Computed values

m-zirconium oxide, Zr-site Nb adjacent to Zr-site Mg, charge -2, spin 1/2, about C1 symmetry, nucleus: Nb with 7 O at 1.99 to 2.28 Å, part of the defect and with the most spin | HSE06 | N↑ − N↓ in the atom's Voronoi cell: 0.758 electrons | net s-electron spin within the atom's projector augmented-wave sphere: 0.006 electrons | PAW-sphere p spin population of the atom: 0.006 electrons | integrated d spin density inside the atomic PAW sphere: 0.741 electrons
alpha-quartz silicon dioxide, Cu interstitial adjacent to Si-site Hf, charge +2, spin 1/2, about C1 symmetry, nucleus: Hf with 4 O at 1.88 to 2.02 Å, part of the defect, 2.97 Å from the atom with the most spin | PBEsol on HSE06 geometries | N↑ − N↓ in the atom's Voronoi cell: -0.003 electrons
zinc-blende gallium(III) phosphide, Ga-site Hf, charge 0, spin 1/2, about D2 symmetry, nucleus: Hf with 4 P at 2.49 Å, part of the defect and with the most spin | PBEsol on HSE06 geometries | N↑ − N↓ in the atom's Voronoi cell: 0.449 electrons
2H-aluminum nitride, Al-site Hg, charge +1, spin 1, about Cs symmetry, nucleus: Hg with 4 N at 2.11 to 2.26 Å, part of the defect, 2.26 Å from the atom with the most spin | PBEsol on HSE06 geometries | N↑ − N↓ in the atom's Voronoi cell: 0.199 electrons
wurtzite gallium(III) nitride in #186, Ga-site Mo, charge +1, spin 1, about C3v symmetry, nucleus: Mo with 4 N at 1.97 to 2.02 Å, part of the defect and with the most spin | PBEsol on HSE06 geometries | N↑ − N↓ in the atom's Voronoi cell: 1.446 electrons
diamond cubic silicon in #227, substitutional Se dopant adjacent to a substitutional Sb dopant, charge 0, spin 1/2, about C3v symmetry, nucleus: Si with 4 Si at 2.36 Å, 5.8 Å from the atom with the most spin, mean of 6 alike | HSE06 (remark: probably depends on the cell's size) | N↑ − N↓ in the atom's Voronoi cell: 0.008 electrons | net s-electron spin within the atom's projector augmented-wave sphere: 0.002 electrons | PAW-sphere p spin population of the atom: 0.001 electrons
HfZrO$_4$ (HZO) in #7, Hf-site W, polar orthorhombic phase, Hf and Zr in alternate (001) planes, charge -2, spin 1, about C1 symmetry, nucleus: Hf with 7 O at 2.06 to 2.24 Å, 3.29 Å from the atom with the most spin | HSE06 (remark: this charge is never the stable one) | N↑ − N↓ in the atom's Voronoi cell: 0.020 electrons | integrated d spin density inside the atomic PAW sphere: 0.016 electrons
monoclinic hafnium dioxide in #14, Hf-site W adjacent to Hf-site Si, charge +1, spin 1/2, about C1 symmetry, nucleus: Hf with 7 O at 2.04 to 2.25 Å, 3.42 Å from the atom with the most spin | DD-PBE0 on HSE06 geometries | N↑ − N↓ in the atom's Voronoi cell: 0.006 electrons